According to r²SCAN+rVV10, a surface Zr atom (bonded to 6 O, and to N of the adsorbate; 0.9 Å below the adsorbate-free surface's top heavy atom; one of 2 alike) beside intact adsorbed HfCp(NMe2)3 on bare m-ZrO2(-111) surface (at a coverage of 0.75/nm²) has a d_min(Zr–O) of 2.08 Å, a max. Zr-O bond distance of 2.28 Å and a substrate–adsorbate bond distance d(Zr–N) of 2.33 Å.